Calculated properties

- InNi2Lu2 (Cmmm), upper face (111), I parallel to the (111) plane and ⊥ [10-1], single grain, diffuse surfaces (p = 0), lattice parameters with a less than b: r²SCAN + a Boltzmann size-effect model (remark: not checked against measurements; its bulk resistivity comes from a calculation that missed its lab check) square-wire resistivity at 295 K (5 nm wide) 81.7 μΩ cm, square-wire resistivity at 295 K (10 nm wide) 57.7 μΩ cm, square-wire resistivity at 295 K (20 nm wide) 45.6 μΩ cm
- Au3Hf (Pmmn), orientation-averaged, single crystal, totally diffuse boundaries (p = 0), setting with a < b: PBEsol + a Boltzmann size-effect model (remark: not checked against measurements; its bulk resistivity comes from a calculation that missed its lab check) square-wire resistivity at 295 K (5 nm wide) 55.0 μΩ cm, square-wire resistivity at 295 K (10 nm wide) 38.1 μΩ cm, square-wire resistivity at 295 K (20 nm wide) 29.7 μΩ cm, square-wire resistivity at 295 K (50 nm wide) 24.9 μΩ cm
- AlLuSi (Cmcm), no grain boundaries, completely diffuse surface scattering, orientation average: PBEsol + a Boltzmann size-effect model (remark: not checked against measurements; its bulk resistivity comes from a calculation that missed its lab check) square-wire resistivity at 295 K (5 nm wide) 59.9 μΩ cm, square-wire resistivity at 295 K (10 nm wide) 38.5 μΩ cm, square-wire resistivity at 295 K (20 nm wide) 27.7 μΩ cm, square-wire resistivity at 295 K (50 nm wide) 21.2 μΩ cm